Relaxed structures from a DFT study of one impact of a neutral 50 eV Ar atom on Si(100)-(2×1), with one Cl on each dimer atom; on a line that passes 1.19 Å from Cl 1.9 Å above the top and 1.03 Å from Si 1.2 Å below the top

They can include metastable forms, forms that only their symmetry keeps from distorting, and reference structures, such as a clean host or a free molecule. Many lattices were held, and may come from another functional. Learned potentials proposed many of the starting structures, and made any amorphous part.

A slab after an impact (16 Cl, 32 H and 144 Si atoms), relaxed in r2SCAN with the first 64 atoms held:
192
Lattice="10.8715 10.8715 0 -10.8715 10.8715 0 0 0 27.6" pbc="T T F"
H 0.805 0.805 2.004
H 1.913 1.913 2.004
H -1.914 3.522 2
H 3.523 3.523 2.004
H -0.804 4.632 2
H 4.63 4.63 2.004
H -4.63 6.241 2.004
H 0.804 6.24 2
H 6.241 6.241 2.004
H -3.523 7.348 2.004
H 1.914 7.35 2
H 7.348 7.348 2.004
H -7.35 8.958 2
H -1.913 8.959 2.004
H 3.522 8.958 2
H 8.959 8.959 2.004
H -6.24 10.068 2
H -0.805 10.066 2.004
H 4.632 10.068 2
H 10.066 10.066 2.004
H -4.632 11.675 2
H 0.805 11.677 2.004
H 6.24 11.675 2
H -3.522 12.786 2
H 1.913 12.784 2.004
H 7.35 12.786 2
H -1.914 14.393 2
H 3.523 14.395 2.004
H -0.804 15.503 2
H 4.63 15.502 2.004
H 0.804 17.111 2
H 1.914 18.221 2
Si 0 0 2.927
Si -2.718 2.718 2.927
Si 2.718 2.718 2.927
Si -5.436 5.436 2.927
Si 0 5.436 2.927
Si 5.436 5.436 2.927
Si -8.154 8.154 2.927
Si -2.718 8.154 2.927
Si 2.718 8.154 2.927
Si 8.154 8.154 2.927
Si -5.436 10.872 2.927
Si 0 10.872 2.927
Si 5.436 10.872 2.927
Si -2.718 13.589 2.927
Si 2.718 13.589 2.927
Si 0 16.307 2.927
Si -1.359 1.359 4.286
Si -4.077 4.077 4.286
Si 1.359 4.077 4.286
Si -6.795 6.795 4.286
Si -1.359 6.795 4.286
Si 4.077 6.795 4.286
Si -9.513 9.513 4.286
Si -4.077 9.513 4.286
Si 1.359 9.513 4.286
Si 6.795 9.513 4.286
Si -6.795 12.231 4.286
Si -1.359 12.231 4.286
Si 4.077 12.231 4.286
Si -4.077 14.948 4.286
Si 1.359 14.948 4.286
Si -1.359 17.666 4.286
Si -2.716 5.436 5.63
Si 2.712 5.439 5.644
Si -5.431 8.146 5.65
Si -0.001 8.154 5.626
Si 5.435 8.156 5.644
Si -8.154 10.87 5.624
Si -2.713 10.862 5.643
Si 2.716 10.87 5.623
Si -5.436 13.587 5.617
Si 0.006 13.584 5.642
Si 5.437 13.592 5.631
Si -2.715 16.306 5.616
Si -0.005 19.034 5.632
Si -0.004 2.719 5.651
Si 8.151 10.877 5.657
Si 2.713 16.317 5.653
Si -1.375 4.086 7.002
Si -4.058 6.781 7.002
Si 1.344 6.806 6.994
Si -6.822 9.505 6.982
Si -1.352 9.489 6.997
Si 4.066 9.528 6.989
Si -9.512 12.205 6.987
Si -4.097 12.228 6.97
Si 1.371 12.211 6.99
Si 6.786 12.252 7.008
Si -6.787 14.931 6.974
Si -1.356 14.969 6.971
Si 4.093 14.95 6.99
Si -4.046 17.667 6.974
Si 1.345 17.696 6.999
Si -1.345 20.387 7.005
Si 2.694 8.178 8.345
Si 0.029 10.827 8.343
Si -5.449 10.855 8.317
Si 5.404 10.896 8.348
Si -8.134 13.557 8.322
Si -2.709 13.579 8.289
Si 2.736 13.577 8.327
Si -5.4 16.284 8.299
Si -0.028 16.343 8.341
Si -2.731 2.743 8.379
Si -5.42 5.432 8.359
Si -0.023 5.464 8.355
Si -2.689 8.125 8.371
Si -8.193 8.194 8.377
Si -10.855 10.864 8.379
Si -2.696 19.012 8.351
Si 1.328 4.024 9.619
Si -6.791 6.826 9.646
Si 4.14 6.818 9.604
Si -4.1 9.489 9.646
Si 6.786 9.515 9.63
Si -1.351 12.218 9.612
Si 1.356 14.958 9.608
Si -1.328 1.392 9.681
Si -6.849 12.145 9.717
Si -4.019 14.957 9.677
Si -4.081 4.096 9.782
Si -1.348 6.787 9.807
Si -9.522 9.543 9.826
Si 1.357 9.498 9.788
Si 4.06 12.246 9.755
Si -1.353 17.683 9.778
Si 2.69 5.472 10.809
Si -2.719 10.862 10.929
Si 8.154 10.874 10.946
Si -5.326 13.454 10.898
Si -0.014 13.605 10.924
Si 2.708 16.318 10.932
Si -5.505 8.218 11.021
Si 5.428 8.186 10.994
Si 0.057 2.696 11.067
Si 2.679 10.911 11.142
Si 5.412 13.602 11.14
Si -2.728 16.303 11.125
Si -2.726 5.448 11.187
Si 0.047 8.114 11.206
Si -0.007 19.03 11.206
Si -8.172 10.896 11.257
Cl -6.788 14.906 11.963
Si -1.307 4.04 12.44
Si 6.721 6.81 12.399
Si -4.157 6.878 12.404
Si 4.097 9.513 12.395
Si -1.419 9.564 12.441
Si 9.42 9.571 12.44
Si -4.04 12.162 12.419
Si 6.836 12.197 12.376
Si 1.26 12.311 12.414
Si -1.313 14.905 12.395
Si 3.999 15.01 12.396
Si 1.427 17.598 12.434
Si 1.524 6.655 12.478
Si -6.83 9.498 12.61
Si 1.334 1.392 12.654
Si -3.238 8.659 13.63
Si 7.555 8.734 13.612
Si 5.889 10.431 13.583
Si -0.545 11.404 13.626
Si 10.255 11.407 13.573
Si -2.249 13.126 13.595
Si 8.595 13.111 13.611
Si 2.202 14.098 13.612
Si 0.487 15.802 13.616
Si 4.955 16.774 13.607
Si 0.409 4.998 13.742
Si 3.209 7.79 13.697
Si -4.934 10.376 13.67
Si 3.229 18.444 13.698
Si 5.148 6.502 14.181
Si 1.653 3.044 14.349
Cl -8.358 10.78 14.481
Si -3.521 17.641 14.795
Cl -7.328 14.294 15.085
Cl -0.27 5.901 15.469
Cl 2.419 8.442 15.487
Cl 5.373 10.895 15.527
Cl -2.763 13.65 15.523
Cl 7.978 13.606 15.516
Cl 5.494 16.233 15.52
Cl -2.81 8.211 15.592
Cl -5.147 10.906 15.643
Cl -0.113 11 15.598
Cl 2.686 13.611 15.555
Cl 0.007 16.239 15.575
Cl 2.79 18.595 15.703
Cl 0.605 2.439 16.021
